Computed values

Q: What does LDA give for zincblende Si₀.₅Ge₀.₅ (remark: doubtful: it includes the strain energy of another functional's geometry)?
A: The formation energy is 0.03 eV/atom.

Q: What does TPSS give for Au?
A: The density of states within about 0.4 eV of the Fermi level is 0.302 states/eV per atom.

Task: estimate the MACE-MPA-0 (machine-learned potential) result for a sheet of SnHf2Se6.
Answer: formation energy -1.00 eV/atom

Task: estimate the HSE06 result for the (010) surface of PtPdSe₄ (platinum palladium selenide) (P2₁/c) (film 11.8 angstroms in thickness).
Answer: electron affinity 4.34 eV

Task: estimate the optB88-vdW result for O substituting for F in CaF2 (Fm-3m) (1 in 16).
Answer: net spin moment of the cell 1 μB and largest spin moment on one atom 0.802 μB

Q: What does PET-OMat-S (machine-learned potential) give for ordered Hf₀.₂₅Zr₀.₇₅N (Pm3̄m)?
A: The volume is 12.0 Å³/atom.

Q: What does PBE0@PBE give for a two-dimensional (2D) nanosheet of ordered InTe₀.₅Se₀.₅ (R3m) (2L) (remark: doubtful)?
A: The ionization potential is 6.20 eV.

Q: What does r2SCAN give for Nb at the Ir position (site 1 of 2) in RuIr₃O₈ (ruthenium iridium oxide) (Cmmm) (1 of 6 replaced)?
A: The substitution energy is -5.91 eV.

Q: What does r2SCAN give for a (110)-oriented Zr₂CN surface (P4/mmm) (film 11.5 angstroms in thickness)?
A: The work function is 2.78 eV.

Task: estimate the PBE+D4 result for a (112̄0)-oriented ordered AlP₀.₅As₀.₅ surface (R3m) (film 9.9 angstroms in thickness).
Answer: electron affinity 4.63 eV

Q: What does PBE+rVV10L give for P at the S position (site 1 of 4) in ordered W₀.₇₅Mo₀.₂₅S₂ (Pmm2) (1 of 16 replaced) (remark: doubtful: it includes the strain energy of another functional's geometry)?
A: The substitution energy is 1.79 eV.

Q: What does PBE give for Br at the S position in Zr₂O₂TeS (P2₁) (1 of 4 replaced)?
A: The substitution energy is 1.22 eV.

Q: What does SCAN give for Nb₄C₃ (niobium carbide) (Fmmm)?
A: The density of states within about 0.4 eV of the Fermi level is 0.396 states/eV per atom.

Task: estimate the r2SCAN result for Ga at the Sn position in HfSnS₄ (hafnium tin sulfide) (Imma) (1 of 4 replaced) (remark: doubtful: it includes the strain energy of another functional's geometry).
Answer: substitution energy 0.74 eV

Q: What does PBEsol give for Be₃PBi (Pmm2)?
A: The volume is 16.2 Å³/atom.

Task: estimate the PET-OMat-S (machine-learned potential) result for neutral Ga on the In site in ordered In₀.₂₅Ga₀.₇₅N (P6₃mc) (48-site supercell, all Δμ = 0 relative to the elemental phases).
Answer: formation energy -1.13 eV

Q: What does RPBE give for a neutral vacant S site in a sheet of MoS₂ (molybdenum sulfide) (-2.4% in-plane biaxial strain, 36-atom supercell, S-rich conditions) (remark: doubtful: it includes the strain energy of another functional's geometry)?
A: The formation energy is 2.14 eV.

Q: What does PET-MAD-S 1.6 (machine-learned potential) give for ScIn3Ga4N8 (P1)?
A: The shear modulus (Hill average) is 72.46 GPa, the Young's modulus (Hill average) is 188.8 GPa, the highest zone-centre vibration of the computed cell is 661.0 cm⁻¹, the energy of mixing from InGaN2 and ScGaN2 in the Cm structure is 10.12 meV/atom, the Poisson's ratio (Hill average) is 0.302 and the longitudinal speed of sound in a polycrystal is 6.470 km/s.

Q: What does LDA give for a neutral vacant In site in InGaAl₂O₆ (indium gallium aluminum oxide) (R3) (supercell of 40 atoms)?
A: The net spin moment of the cell is 3 μB and the largest spin moment on one atom is 0.420 μB.

Task: estimate the LDA result for a sheet of InS (P63/mmc) (2 layers).
Answer: cleavage energy 0.18 J/m2

Q: What does PBE give for Li₆VBr₈ (lithium vanadium bromide) (Fm3̄m)?
A: The largest spin moment on one atom is 2.555 μB.

Q: What does PBE+D3(BJ) give for GaAl4AsP4 (I-4) (remark: doubtful: it includes the strain energy of another functional's geometry)?
A: The formation energy is -0.55 eV/atom.

Q: What does PBEsol give for a neutral vacant As site in GaAs (gallium arsenide) (supercell of 32 atoms) (remark: doubtful)?
A: The net spin moment of the cell is 0.314 μB and the largest spin moment on one atom is 0.017 μB.

Q: What does HSE06@PBE give for the neutral Cd self-interstitial in wurtzite CdTe (supercell of 36 atoms)?
A: The calculated gap between filled and empty levels is 0.661 eV.